Computed values

harmonic transition-state theory on r²SCAN+rVV10//rev-vdW-DF2 run on reaction Ru(cymene)(chd)* → Ru(cymene)* + chd* on Ru(10-15) precovered with 11.8 H per nm², 1.69 nm² cell, chd: 1,3-cyclohexadiene, cymene: p-cymene (remark: the same calculation in rev-vdW-DF2 missed its lab check on clean surfaces' barriers; the barrier may be far too high, as the path may not begin at the reactant's lowest pose; may be too fast, as any rise to the separated fragments isn't counted) finished: log10 of the reaction probability per collision from the gas (300 °C, if the layer doesn't block it) = 0.0